First-principles data

We ran r2SCAN meta-GGA on the Pd-Cu-Sn compound Pd2CuSn in Pmma and found that its average volume per atom is 15.4 Å³/atom.